indium yttrium telluride InYTe2 in Cm by PET-OMAD-S (machine-learned potential) → average volume per atom 32.6 A^3/atom
GaAlAsBi in Pmc21 by r2SCAN → average volume per atom 27.2 A^3/atom
cesium gold chloride Cs2AuCl in Cmcm, +1.2% (001) biaxial strain by r2SCAN → average volume per atom 42.7 A^3/atom
Ti-Ru compound Ti3Ru in Immm, -1% (001) biaxial strain by PET-MAD-S 1.6 (machine-learned potential) → average volume per atom 15.7 A^3/atom
Ti-Ag-Ga compound TiAgGa in Amm2 by r2SCAN → average volume per atom 16.3 A^3/atom
Hf-Al-Mn compound HfAl2Mn3 in P4/mmm by r2SCAN → average volume per atom 15.4 A^3/atom
GaGe2P in I-42d by PET-OMat-S (machine-learned potential) → average volume per atom 22.6 A^3/atom
Ta-W-Ni compound TaW3Ni2 in Fmm2 by r2SCAN → average volume per atom 14.3 A^3/atom
RbY2InS4 in P-6m2 by PBEsol → average volume per atom 25.4 A^3/atom
lanthanum copper silicide LaCu3Si in P4mm by vdW-DF3-opt1 → average volume per atom 16.8 A^3/atom
Al4P3As in Amm2 by optB86b-vdW → average volume per atom 21.3 A^3/atom
Ga3AlAs2N2 in P3m1 by PET-OMat-S (machine-learned potential) → average volume per atom 17.3 A^3/atom